Computed values

Calculations on an isolated N⁰–Ba⁰ atom pair (lowest state found, E(AB) − E(A) − E(B)) with scalar-relativistic Hartree-Fock (remark: not checked against measurements) yield an interaction potential at an internuclear distance of 1.8 Å of 1.319 eV.